DFT results

Q: What does rev-vdW-DF2 give for the band of the bend of OH bonded to Si (mixed with the Si-O stretch of OH bonded to Si; motion of the slab's own bonds; the lower in wavenumber of 2 such; 4 modes per cell) at the reacting site before the step Ge-O-H* + HfCl4 → Ge-O-HfCl3* + HCl (earlier: GeCl4 binds at O-H and loses Cl as HCl, then H2O replaces the grafted group's Cl with OH, releasing HCl (three times)) on α-cristobalite SiO2(101) with 4.9 single silanols per nm² (1.6 nm² cell) (remark: not checked against measurements)?
A: The IR intensity per cell with the field normal to the surface is 48 km/mol.

Task: estimate the PBEsol result for the band of the bend of SiH bonded to three Si (8 modes per cell) at the reacting site before the step Si-H* + Hf(OMe)4 → Si-Hf(OMe)3* + MeOH on H/Si(100)-(2×1) at 1 ML coverage (one H on each dimerized Si) (cell area 1.2 nm²) (remark: not checked against measurements).
Answer: IR intensity per cell with the field normal to the surface 0.6 km/mol